formula	space group	case	method	net moment [μB/atom]
cubic perovskite NiKF3	-	+0.75% biaxial strain in the (001) plane	TPSS	0.0
CeBiO2Te	P21/m	-	DFT-r2SCAN	0.2
rhombohedral AlRuIn2O6	No. 148	-	DFT-PBEsol	0.1
orthorhombic PdFe3Sc4	No. 65	on the lattice of Sc4Ru3Pd	DFT-r2SCAN	0.5